Simulation summary

r²SCAN predicts that BaAg5In2 (Immm) has an interband ε2 (3 eV) of 4.2 and an interband ε2 (5 eV) of 4.3.
r²SCAN predicts that Zn$_4$Zr$_5$Si$_4$ (I4/m, tetragonal) has an interband ε2 (0.5 eV) of 60, an interband ε2 (0.75 eV) of 42, an interband ε2 (1 eV) of 31, an interband ε2 (1.25 eV) of 28, an interband ε2 (1.5 eV) of 24 and an interband ε2 (2 eV) of 19.
r²SCAN predicts that Ga$_3$Rh$_2$NiTi$_3$ (P$\bar{6}$2m, hexagonal) has an interband ε2 (0.5 eV) of 22, an interband ε2 (0.75 eV) of 31, an interband ε2 (1 eV) of 47, an interband ε2 (1.25 eV) of 41, an interband ε2 (1.5 eV) of 34 and an interband ε2 (2 eV) of 28.
r²SCAN predicts that Zn$_2$Ag (Fd$\bar{3}$m, cubic) has an interband ε2 (0.5 eV) of 37, an interband ε2 (0.75 eV) of 39, an interband ε2 (1 eV) of 43, an interband ε2 (1.25 eV) of 31, an interband ε2 (1.5 eV) of 30 and an interband ε2 (2 eV) of 35.
r²SCAN gives HfRuGe (P-62m) an interband ε2 (3 eV) of 20 and an interband ε2 (5 eV) of 11.
r²SCAN gives Pt$_4$Sc$_7$La$_3$ (C2/m, monoclinic) an interband ε2 (3 eV) of 7.6 and an interband ε2 (5 eV) of 9.7.
r2SCAN+rVV10 predicts that SnCaSb (Cmcm, orthorhombic) has an interband ε2 (3 eV) of 6.6 and an interband ε2 (5 eV) of 6.1.
r²SCAN gives Sc$_8$CP$_3$Se$_4$ (R$\bar{3}$m, rhombohedral) an interband ε2 (0.5 eV) of 6.2, an interband ε2 (0.75 eV) of 3.4, an interband ε2 (1 eV) of 2.3, an interband ε2 (1.25 eV) of 2.6, an interband ε2 (1.5 eV) of 3.2 and an interband ε2 (2 eV) of 6.7.
r²SCAN predicts that CoTaLa (P4/nmm, tetragonal) has an interband ε2 (0.5 eV) of 30, an interband ε2 (0.75 eV) of 15, an interband ε2 (1 eV) of 15, an interband ε2 (1.25 eV) of 23, an interband ε2 (1.5 eV) of 27 and an interband ε2 (2 eV) of 22.
r2SCAN+rVV10 gives In$_3$YTe$_4$ (R$\bar{3}$m, rhombohedral) an interband ε2 (3 eV) of 28 and an interband ε2 (5 eV) of 6.9.
r²SCAN gives Ru$_5$NbTa$_6$ (Immm, orthorhombic) an interband ε2 (0.5 eV) of 86, an interband ε2 (0.75 eV) of 50, an interband ε2 (1 eV) of 34, an interband ε2 (1.25 eV) of 31, an interband ε2 (1.5 eV) of 33 and an interband ε2 (2 eV) of 30.
r²SCAN predicts that La2NiS (Cmcm) has an interband ε2 (3 eV) of 6.6 and an interband ε2 (5 eV) of 4.9.
r²SCAN gives Ga$_3$AuBa (I4mm, tetragonal) an interband ε2 (0.5 eV) of 50, an interband ε2 (0.75 eV) of 20, an interband ε2 (1 eV) of 21, an interband ε2 (1.25 eV) of 31, an interband ε2 (1.5 eV) of 37 and an interband ε2 (2 eV) of 13.
r²SCAN predicts that Bi$_2$Pd$_4$Ca$_3$ (C2/m, monoclinic) has an interband ε2 (3 eV) of 9.4 and an interband ε2 (5 eV) of 6.3.
r²SCAN gives Pd5Pt6Al (Immm) an interband ε2 (0.5 eV) of 143, an interband ε2 (0.75 eV) of 80, an interband ε2 (1 eV) of 53, an interband ε2 (1.25 eV) of 41, an interband ε2 (1.5 eV) of 33 and an interband ε2 (2 eV) of 21.
r²SCAN gives SnZrSc$_6$ (P4/mmm, tetragonal) an interband ε2 (0.5 eV) of 70, an interband ε2 (0.75 eV) of 52, an interband ε2 (1 eV) of 33, an interband ε2 (1.25 eV) of 28, an interband ε2 (1.5 eV) of 25 and an interband ε2 (2 eV) of 17.
r²SCAN gives CoMn$_2$Si (I4/mmm, tetragonal) an interband ε2 (0.5 eV) of 32, an interband ε2 (0.75 eV) of 24, an interband ε2 (1 eV) of 21, an interband ε2 (1.25 eV) of 16, an interband ε2 (1.5 eV) of 18 and an interband ε2 (2 eV) of 19.
r²SCAN gives Zn$_6$Au$_5$Ni (Immm, orthorhombic) an interband ε2 (3 eV) of 9.6 and an interband ε2 (5 eV) of 5.0.
r²SCAN gives CrCoRh4Ga2 (P4/mmm) an interband ε2 (3 eV) of 18 and an interband ε2 (5 eV) of 6.6.
r²SCAN gives CuPdMgSc (F$\bar{4}$3m, cubic) an interband ε2 (3 eV) of 7.3 and an interband ε2 (5 eV) of 7.0.
r²SCAN predicts that Rh$_4$TiCa$_2$As$_3$ (P$\bar{4}$m2, tetragonal) has an interband ε2 (3 eV) of 13 and an interband ε2 (5 eV) of 6.9.
r²SCAN predicts that Zn$_3$Ir (Pmmn, orthorhombic) has an interband ε2 (0.5 eV) of 28, an interband ε2 (0.75 eV) of 41, an interband ε2 (1 eV) of 34, an interband ε2 (1.25 eV) of 30, an interband ε2 (1.5 eV) of 21 and an interband ε2 (2 eV) of 23.
r²SCAN predicts that Ni$_2$SrSi (Pmmn, orthorhombic) has an interband ε2 (3 eV) of 8.6 and an interband ε2 (5 eV) of 4.8.
r²SCAN gives Sr2Pt3ZnGe4 (P-4m2) an interband ε2 (3 eV) of 7.3 and an interband ε2 (5 eV) of 6.8.
r²SCAN predicts that Hf$_6$CN (P$\bar{3}$1c, trigonal) has an interband ε2 (0.5 eV) of 51, an interband ε2 (0.75 eV) of 43, an interband ε2 (1 eV) of 30, an interband ε2 (1.25 eV) of 21, an interband ε2 (1.5 eV) of 20 and an interband ε2 (2 eV) of 18.
r²SCAN predicts that SrPdAgSb2 (P4/nmm) has an interband ε2 (3 eV) of 10 and an interband ε2 (5 eV) of 7.6.
r²SCAN predicts that Mg$_5$La$_2$Ca (I4/mmm, tetragonal) has an interband ε2 (3 eV) of 9.2 and an interband ε2 (5 eV) of 2.5.
r²SCAN gives Ga$_3$Zn$_3$Hf$_2$ (Pmmm, orthorhombic) an interband ε2 (3 eV) of 22 and an interband ε2 (5 eV) of 12.
r²SCAN gives SnCa$_2$SrO (P4/mmm, tetragonal) an interband ε2 (0.5 eV) of 6.7, an interband ε2 (0.75 eV) of 6.7, an interband ε2 (1 eV) of 6.8, an interband ε2 (1.25 eV) of 7.1, an interband ε2 (1.5 eV) of 7.6 and an interband ε2 (2 eV) of 8.2.
r²SCAN gives Ni$_7$SbP$_2$ (I4/mmm, tetragonal) an interband ε2 (0.5 eV) of 59, an interband ε2 (0.75 eV) of 56, an interband ε2 (1 eV) of 23, an interband ε2 (1.25 eV) of 24, an interband ε2 (1.5 eV) of 21 and an interband ε2 (2 eV) of 16.
r²SCAN predicts that Zr4CSe5 (C2/m) has an interband ε2 (3 eV) of 7.4 and an interband ε2 (5 eV) of 10.
r²SCAN predicts that Ga$_2$Ti (I4$_1$/amd, tetragonal) has an interband ε2 (3 eV) of 17 and an interband ε2 (5 eV) of 18.